Calculated properties

Co1 Ga1 Ni1 Zr1 (space group F-43m, no. 216) was studied in DFT-r2SCAN, where its formation energy equals -0.50 eV per atom.